Crystal; Functional; Remark; Reaction energy with each species adsorbed separately [eV]
the reaction HF* → F* + H* on Ir(100); RPBE//rev-vdW-DF2; not checked against measurements; -0.15
elementary step CH3CH2CH2CH2* + * → CH3CH2CHCH2* + H* on Rh(100); optB88-vdW//rev-vdW-DF2; not checked against measurements; -0.40
reaction SiI* → I* + Si* on Si/Ti-terminated C54-TiSi2(131) (axes a < b < c); RPBE//rev-vdW-DF2; not checked against measurements; -0.53
reaction MoH2(Cp)* → MoH2* + (Cp)* on Mo/Si-terminated tetragonal MoSi2(110); r2SCAN+rVV10//rev-vdW-DF2; this method puts whole depositions too far uphill; 1.45
reaction Hf(N(CH3)2)3(NH2)* + H* → Hf(N(CH3)2)2(NH2)* + HN(CH3)2* on Hf/N-terminated HfN(100); r2SCAN+rVV10//rev-vdW-DF2; this method puts whole depositions too far uphill; 1.30
elementary step CH3N(CH3)CH(O)CHN(CH3)CH3* + * → CH3N(CH2)CHCH(O)N(CH3)CH3* + H* on Co(0001); optB88-vdW//rev-vdW-DF2; not checked against measurements; -0.07
Al(CH2CHCH2)(C2H5)2(ads) → Al(CH2CHCH2)(C2H5)(ads) + C2H5(ads) on Ni2Al3(10-11) with Al termination; optB88-vdW//rev-vdW-DF2; this method puts whole depositions too far uphill; -0.53
the reaction Al(CH3O)I* → AlI* + CH3O* on Al-terminated D023-ZrAl3(110); rev-vdW-DF2; this method puts whole depositions too far uphill; 0.30